{"formula": "VSi2", "sg": "P6222", "case": "interstitial B, most stable site, B next to 4 Si and 4 V, B taken from B2H6 with release of H2", "xc": "r2SCAN+rVV10 on rescaled r2SCAN geometries", "remark": "not checked against measurements", "solution energy without ZPE correction [eV]": 1.36, "E_sol incl. r2SCAN ZPE [eV]": 1.05}
{"formula": "ordered Hf0.5Zr0.5O2", "sg": "Pc, #7", "case": "(F_O–Y_Hf) defect complex, polar orthorhombic phase, Hf and Zr in alternate (001) planes, charge -1, spin 1/2, on the O site with 1 Hf and 2 Zr at a mean 2.11 Å, about C1 symmetry, nucleus: Zr with 6 O at 2.11 to 2.39 Å and 1 F at 2.18 Å, with the most spin", "xc": "r2SCAN on HSE06 geometries", "remark": "not checked against measurements; this charge is never the stable one", "quadrupolar coupling constant of ⁹¹Zr [MHz]": 21.2}